* BaSbAs(010) surface in P2_1/m, no. 11, 10.7 Å film: DFT-HSE06 (remark: doubtful) D(E) averaged from about 0.2 eV below to about 0.2 eV above E_F 0.411 states/eV per atom
* Ta6W5Mo in Immm, (010) surface, 13.6 Å film: HISS D(E) averaged from about 0.2 eV below to about 0.2 eV above E_F 0.634 states/eV per atom
* La3ZrSb5 in P6_3/mcm, no. 193, neutral antimony-site vacancy (VSb) (8-fold site), 36-atom cell: DFT (LDA) D(E) averaged from about 0.4 eV below to about 0.4 eV above E_F 0.403 states/eV per atom
* LaPdSn2 in Cmcm: rMS-RPBEl D(E) averaged from about 0.2 eV below to about 0.2 eV above E_F 0.449 states/eV per atom
* AgCu2TiS4 in I-42m, no. 121, chlorine-on-sulfur substitution (ClS), 1 in 16: PET-OMat-S (machine-learned potential) substitutional energy -1.19 eV
* TiCu4ZnAl2 in P4/mmm, no. 123, gallium-on-zinc substitution (GaZn), 1 in 4: r²SCAN+SOC D(E) averaged from about 0.4 eV below to about 0.4 eV above E_F 0.376 states/eV per atom
* Ba3Mg4Zn4 in I-42m, no. 121, potassium-on-barium substitution (KBa), 1 in 9: vdW-DF-C09 (remark: doubtful: it includes the strain energy of another functional's geometry) substitutional energy 0.90 eV
* Zr2Mo2SiGe in P2_1/m, no. 11: DFT (LDA) (remark: doubtful: it includes the strain energy of another functional's geometry) formation enthalpy -0.69 eV/atom
* Hf3ZrBi2P2 in P3m1, Sc substituting for Zr, 1 in 4: r²SCAN+SOC (remark: doubtful: it includes the strain energy of another functional's geometry) substitutional energy -0.18 eV
* BaCa2Br6(11-20) surface in P-31m, no. 162, 7.4 Å film: HSEsol calculated energy band gap 5.50 eV
* MgZn5O6 in Pm, no. 6, neutral fluorine interstitial (F_i), 24-atom cell, from the pure elements: SevenNet-0 (machine-learned potential) energy of formation -0.45 eV
* TiPt8(100) surface in I4/mmm, no. 139, 16.6 Å film: DFT-HSE06 calculated energy band gap 0.00 eV
* HfZr3Se6Te2 in Cm, no. 8, bromine-on-selenium substitution (BrSe) (site 4 of 6), 1 in 24: HSE06+D3(BJ) (remark: doubtful: it includes the strain energy of another functional's geometry) substitutional energy -0.04 eV
* Hg2SnGeAs3P in P1: DFT-PBEsol formation enthalpy 0.02 eV/atom
* Nb3Ir in Pm-3n, no. 223, rhenium-on-niobium substitution (ReNb), 1 in 24: DFT-HSE06 substitutional energy 0.62 eV
* BaYBi in I4/mmm, no. 139: GAM (remark: doubtful: it includes the strain energy of another functional's geometry) formation enthalpy -0.39 eV/atom